Calculated properties

At the r2SCAN meta-GGA level, tetragonal Co₆MoTi₈W in I4/mmm (remark: doubtful: a missing or small moment may come from starting with too little spin, or none) shows a density of 7.714 g/cm³, a mean distance to the nearest neighbour of 2.588 Å, a lattice constant a of 4.297 Å, a lattice constant c of 23.70 Å and a mean distance from the Co site to its 14 nearest neighbours of 2.765 Å.
In the lab, unstrained O3SrTi (Pm-3m) shows an electronic permittivity of 6.2 (square of refractive index) and a refractive index of 2.409 (single crystal, at 589 nm, Verneuil boule). In the lab, unstrained O3SrTi (phase not stated) shows a size of the birefringence of 0.001 (single crystal, 99% 18O-substituted, ferroelectric, approximate low-temperature maximum, zero field, rotating analyzer). At the PBEsol+U level, cubic O₃SrTi ((111) in-plane biaxial strain of +1.2%) shows a mean electronic relative permittivity of 5.830, a long-wavelength refractive index (mean over directions) of 2.414 and a birefringence (extraordinary less ordinary index) of -0.015.